FeCoNi2 (P-3m1), (11-20) surface, 7.4 Å film / MEAM (force field) / specific surface energy: 2.07 J/m²
ThPtIn (P-62m) / N12 (remark: doubtful: it includes the strain energy of another functional's geometry) / enthalpy of formation: -0.99 eV per atom